We ran DFT-r2SCAN on the (211) facet of orthorhombic Fe₄ZrSi₂ (space group No. 58) and found that its surface energy is 2.14 J/m2.

When the (110) facet of rutile MgF₂ is calculated with r²SCAN+rVV10, the surface energy is 0.90 J/m2.

We ran r²SCAN+rVV10 on the (102) facet of suredaite (SnPbS₃) and found that its surface energy is 0.41 J/m2.

We ran DFT-r2SCAN on the (112) facet of tetragonal Co₂MnAs (space group No. 119) and found that its surface energy is 1.05 J/m2.

When the (10-1) surface of Na2NiCoO4 (space group C2/c) is calculated with DFT-r2SCAN, the surface energy is 0.72 J/m2.

We ran DFT-r2SCAN on the (211) facet of cubic ReMoMn₆N₈ (space group No. 216) and found that its surface energy is 1.55 J/m2.

We ran DFT-r2SCAN on the (111) surface of YNi2 (space group Fd-3m) (no spin) (remark: perhaps lowered by a distortion) and found that its surface energy is 1.57 J/m2.

When the (111̄) facet of monoclinic In₃Ti₉O₂ (space group No. 12) is calculated with DFT-r2SCAN, the surface energy is 1.59 J/m2.

We ran DFT-r2SCAN on the (101) facet of orthorhombic Fe₅CrTi₆N₂ (space group No. 74) and found that its surface energy is 2.33 J/m2.

We ran DFT-r2SCAN on the (104) facet of tetragonal CoMnYSi₂ (space group No. 129) and found that its surface energy is 1.71 J/m2.

We ran r²SCAN+D4 on the (001) surface of La4SbO4I (space group C2/m) and found that its surface energy is 0.73 J/m2.

We ran r²SCAN+rVV10 on the (110) facet of triclinic Cs₈CrO₅N₉F (space group No. 1) (NM calculation) (remark: perhaps lowered by a distortion) and found that its surface energy is 0.28 J/m2.